Calculations on Ge substituting for In in Ca2IrInN in P4/mmm (1 in 6) with r2SCAN+SOC yield a density of states within about 0.4 eV of the Fermi energy of 0.457 states/eV per atom.

Calculations on Ba2SiTe4 in P21/m with rVV10 yield a calculated band gap Eg of 1.06 eV.